First-principles data

compound, space group, method, hole eff. mass (directional harmonic avg.) [m_e]
HgTa2O6, Imm2, r2SCAN, 2.409
Zn6SeTe5, P-4m2, WC, 0.198